Computed values

| formula | case | method | remark | surface formation energy (mean of both faces, relative to the crystal and free H2O at 0 K) [J/m²] | [E(slab + n H2O) − E(bare slab) − n E(H2O)]/n [eV] |
|---|---|---|---|---|---|
| freestanding (111)-oriented brookite (Pbca) TiO2 film 4 cation layers thick | H2O adsorbed on both surfaces at 7 per 74 Å² each, indexed to lattice parameters 9.2, 5.4 and 5.1 Å | one-shot HSE06 on r2SCAN+rVV10 orbitals and geometries | the same calculation in r2SCAN+rVV10 missed its lab check | -0.33 | -0.790 |